Calculations on Al5P2AsSb2 [Imm2] with DFT-PBEsol yield a theoretical direct gap E_g,dir of 0.628 eV.

With HSE06+D3, we obtain for Te2O3F2 [P-1] a theoretical maximum gap around the Fermi energy of 4.816 eV and a theoretical electronic gap between occupied and empty levels of 4.816 eV.

With DFT (LDA), we obtain for zinc substituting for copper (Zn(Cu)) in BeCu2SiTe4 [I-42m, No. 121] (1 of 8 replaced) a theoretical electronic gap between occupied and empty levels of 0.000 eV.

When RuO2 (P42/mnm) is measured, the work function is 4.9 eV. Calculations on the (100) rutile ruthenium dioxide surface (8.9 Å thick film) with DFT-PBEsol yield an E_vac − E_F of 5.7 eV.

Calculations on the (100) AlCu2InS4 surface [I-42m, No. 121] (8.1 Å thick film) with DFT-PBEsol yield an ionisation energy of 5.0 eV.

With DFT (r2SCAN), we obtain for AlLaO6Ti2 [Pmc21, No. 26] a lattice parameter a of 7.887 angstrom, a unit-cell parameter b of 5.338 angstrom and a c-axis lattice parameter of 5.246 angstrom.

Calculations on YSc2InC [P4/mmm] with DFT (LDA) yield a density of states N(E) averaged over approximately E_F ± 0.4 eV of 0.402 states/eV per atom.

Calculations on Ag2Pd [Pnma, No. 62] with DFT-PBEsol yield a density of states N(E) averaged over approximately E_F ± 0.4 eV of 0.368 states/eV per atom.

With DFT (r2SCAN), we obtain for Ir6Mg5Ti [Immm, No. 71] a lattice parameter a of 4.355 angstrom, a unit-cell parameter b of 6.202 angstrom, a c-axis lattice parameter of 13.05 angstrom, a mass density of 12.46 g/cm3, an average nearest-neighbor distance of 2.645 angstrom and a minimum interatomic distance of 2.621 angstrom.

With DFT (r2SCAN), we obtain for a neutral carbon-site vacancy (V(C)) (next to 2 Nb, 3 Ta and 1 Ti) in C6Nb2Ta3Ti [P-1, No. 2] (relative to the pure elements, supercell of 24 atoms) an E_form of 0.7 eV.

With DFT-PBEsol, we obtain for the (001) surface of Mn6Co5Ni [Immm] (18.0 Å film) a surface energy σ of 2.8 J/m2.

With MACE-MPA-0 (machine-learned potential), we obtain for CsCaSbCl6 [P312] (remark: without LO-TO splitting) an ω_max(Γ) of 257 cm⁻¹.

Calculations on CaAg4P2 [P42/mnm] with optB88-vdW (remark: doubtful: it includes the strain energy of another functional's geometry) yield an enthalpy of formation of -0.3 eV/atom.

With DFT-PBEsol, we obtain for a neutral Al-on-Zr antisite in Zr2FeAl3 [R-3m] (24-atom cell, from the pure elements) an E_form of 0.8 eV.

With DFT (r2SCAN), we obtain for V substituting for Ge in Ge [P-3m1] (1 in 36) (remark: doubtful) a substitutional energy of 1.7 eV.

Calculations on In4N3P [Pm, No. 6] with BEEF-vdW yield a theoretical electronic gap between occupied and empty levels of 0.000 eV.

With r2SCAN+SOC, we obtain for the (10-10) Au2InSr surface [P63/mmc, No. 194] (4.1 Å thick film) (remark: doubtful: it includes the strain energy of another functional's geometry) a surface energy σ of 1.0 J/m2.

Calculations on As5GaIn4 [I-4, No. 82] with DFT-PBEsol yield an enthalpy of formation of -0.2 eV/atom.

With hybrid DFT (HSE06), we obtain for the (100) BiBrSr4Te2 surface [I4/mmm, No. 139] (13.2 Å thick film) a theoretical direct gap E_g,dir of 1.756 eV.

With DFT (LDA), we obtain for Ca substituting for Mo in gamma-MoC [P-6m2] (1 in 18) (remark: doubtful: it includes the strain energy of another functional's geometry) a substitutional energy of 5.3 eV.

With DFT-PBEsol, we obtain for a neutral S vacancy in La2Nb2O5S2 [I4/mmm] (33-atom cell, from the pure elements) an E_form of 4.0 eV.

With SCAN+rVV10, we obtain for GeNi3 [I4/mmm, No. 139] a density of states N(E) averaged over approximately E_F ± 0.2 eV of 0.660 states/eV per atom and a mean Fermi velocity ⟨v_F⟩ of 3.694 10⁵ m/s.

With DFT (LDA), we obtain for the (11-20) CuGaZr surface [P-6m2, No. 187] (4.1 Å thick film) a density of states N(E) averaged over approximately E_F ± 0.2 eV of 1.237 states/eV per atom.

With hybrid DFT (HSE06), we obtain for the (11-20) surface of RbMnVBr6 [P312] (10.0 Å film) an ionisation energy of 7.4 eV.

Calculations on Ca4FeO5 [I4/m, No. 87] with hybrid DFT (HSE06) yield a net spin moment of 0.4 μB/atom.

With PET-OMAD-S (machine-learned potential), we obtain for tin substituting for copper (Sn(Cu)) in infinite-layer CuO2Sr (1 of 8 replaced) a substitutional energy of -0.9 eV.

Calculations on a neutral Mn vacancy in CsMnBr3 [P63/mmc] (30-atom cell) with DFT (r2SCAN) (remark: not the ground state) yield a net spin magnetisation per cell of 23 Bohr magnetons and a maximum local spin moment of 4.576 Bohr magnetons.

Calculations on a neutral Se vacancy (site 6 of 6) in Sn3GeS2Se6 [P3m1] (36-atom cell) with HSE06+D3(BJ) yield a theoretical maximum gap around the Fermi energy of 1.067 eV and a theoretical electronic gap between occupied and empty levels of 1.067 eV.

With SevenNet-l3i5 (machine-learned potential), we obtain for copper substituting for manganese (Cu(Mn)) (next to 10 Ir and 2 Mn) in Ir5Mn3 [Cmmm, No. 65] (1 of 12 replaced) a substitutional energy of 0.8 eV.

Calculations on the (101) GaHf2Ni2 surface [P4/mbm, No. 127] (11.8 Å thick film) with DFT-PBEsol yield a surface energy σ of 2.2 J/m2.

With DFT-PBEsol, we obtain for Mg2NiGa3 [Cmcm] (remark: without LO-TO splitting) an ω_max(Γ) of 272 cm⁻¹.

Calculations on CoGe2IrSr [F222, No. 22] with DFT-PBEsol yield a theoretical E_g of 0.0 eV.